crystal  symmetry  system  theory  result
triclinic Na3LiPt4As4S8  P1  -  r2SCAN, over all directions  conduction-band effective mass 0.61 m_e
monoclinic HgCrO4  C2/c  -  r2SCAN+U  magnetization M 0.0 μB per atom
Li5AlF8  P63mc  -  HSE06 hybrid DFT  calculated band gap 10.3 eV
tetragonal Mn2PtAg  P4/mmm  (001) facet, sites: 1  RPA, on RPBE's structures  H adsorption energy (RPA) -0.28 eV; N adsorption energy (RPA) -0.82 eV; RPA adsorption energy of H relative to that of N 0.54 eV